r²SCAN+rVV10 with HSE06 band edges predicts that an AlInP2(100) [zincblende (110)]/Ca2SnO4(010) stack, coincidence cell 3 has a valence offset (film less substrate) of 2.37 eV and a conduction offset (film less substrate) of 0.0862 eV.

r²SCAN+rVV10 with HSE06 band edges gives P-4m2 InGaSb2(100) [zincblende (110)] on Cc Cu2GeSe3(010) a valence offset (film less substrate) of 0.101 eV and a conduction offset (film less substrate) of -0.270 eV.

r²SCAN+rVV10 with HSE06 band edges predicts that I-42d SiO2(001) on Fd-3m Ge(111) has a valence offset (film less substrate) of -4.14 eV and a conduction offset (film less substrate) of 3.02 eV.

r²SCAN+rVV10 with HSE06 band edges predicts that a GaAs(110)/Ge2ON2(110) stack has a valence offset (film less substrate) of 2.79 eV and a conduction offset (film less substrate) of -0.358 eV.